First-principles data

r2SCAN meta-GGA predicts that vanadium on the aluminum site in 2H-AlN (in the q = +2 charge state) has a radial distance R of the 3 nearest N atoms from V of 1.83 angstrom, a spring constant along the V–N axis for each of the 3 nearest N atoms of 16.4 eV/Å², a V–N distance (4th nearest N atom) of 1.83 angstrom and a k<sub>stretch</sub>(V–N) for the 4th nearest N of 15.4 eV/Å².